Calculated properties

Within PBE, Ni2PtGe (I4/mcm) is found to have a magnetic moment of 0.00 Bohr magnetons per atom.
Within r2SCAN+rVV10, RbPbSb (Imm2) is found to have a magnetic moment of 0.00 Bohr magnetons per atom.
Within r2SCAN, MgIr3Al2 (Cmmm) is found to have a magnetic moment of 0.00 Bohr magnetons per atom.
LaTcSi (P4/nmm) was studied in r2SCAN, where its magnetic moment equals 0.00 Bohr magnetons per atom.
Within optB86b-vdW, AuSiP (R3m) is found to have a magnetic moment of 0.00 Bohr magnetons per atom.
Sr2Cu2Hg (R-3m) was studied in PBEsol, where its magnetic moment equals 0.00 Bohr magnetons per atom.
Within r2SCAN, α-PbBiVO5 is found to have a magnetic moment of 0.00 Bohr magnetons per atom.
Within r2SCAN+rVV10, Cd2ZrF8·6H2O (C2/c) is found to have a magnetic moment of 0.00 Bohr magnetons per atom.